DFT results

Task: estimate the PBE result for a (100) slab of Cd5S2Se2Te (space group I-4m2) (4.3 Å thick) (remark: doubtful: it includes the strain energy of another functional's geometry).
Answer: surface energy σ 0.25 J/m2

Q: What does r2SCAN give for a (010) slab of Ba3P4 (space group Fdd2) (13.8 Å thick)?
A: The surface energy σ is 0.52 J/m2.

Task: estimate the PBE result for the (110) surface of TaOs2Al (space group Fm-3m) (6.5 Å film) (remark: doubtful: it includes the strain energy of another functional's geometry).
Answer: surface energy σ 2.77 J/m2

Task: estimate the BLYP result for a (11-20) slab of hexagonal tungstia (space group P6/mmm) (12.3 Å thick).
Answer: surface energy σ 1.11 J/m2

Q: What does PET-MAD-S 1.6 (machine-learned potential) give for the (001) surface of MgPb (space group Pmma) (16.0 Å film) (remark: doubtful)?
A: The surface energy σ is 0.37 J/m2.

Task: estimate the PET-OMat-S (machine-learned potential) result for the (100) surface of ZrTiSi2 (space group Pmn21) (5.6 Å film).
Answer: surface energy σ 1.79 J/m2

Task: estimate the PW91 result for the (010) surface of Ti2SiGe (space group C2/m) (5.4 Å film) (remark: doubtful: it includes the strain energy of another functional's geometry).
Answer: surface energy σ 1.53 J/m2

Task: estimate the PBE result for the (0001) surface of rhombohedral Bi (space group R-3m) (15.5 Å film) (remark: doubtful: it includes the strain energy of another functional's geometry).
Answer: surface energy σ 0.16 J/m2
Experiment gives Bi (phase not stated) a mean surface energy of 0.501 J/m² (509 to 518 K).

Q: What does SevenNet-l3i5 (machine-learned potential) give for a (0001) slab of Mg3Au (space group P63/mmc) (8.5 Å thick)?
A: The surface energy σ is 0.61 J/m2.

Task: estimate the PET-OMat-S (machine-learned potential) result for a (110) slab of fluorite-type Al2Cu (12.3 Å thick).
Answer: surface energy σ 1.27 J/m2

Q: What does SevenNet-0 (machine-learned potential) give for a (101) slab of tetragonal copper tetraiodomercurate (16.7 Å thick)?
A: The surface energy σ is 0.07 J/m2.

Q: What does PBEsol give for the (110) surface of zinc-blende HgSe (space group F-43m) (13.1 Å film)?
A: The surface energy σ is 0.20 J/m2.